Simulation summary

Calculations on the neutral Te$_{i}$ defect in RbTe [Pbam] (32-atom supercell, Te-rich conditions) with PBEsol yield a formation energy of 0.78 eV.

With r²SCAN, we obtain for the As$_{P}$ defect (next to 4 Cu and 3 Zr) in Cu$_2$Zr$_2$P$_3$ [P-1] (on 1 of 12 sublattice sites) a density of states within about 0.4 eV of the Fermi level of 0.345 states/eV per atom.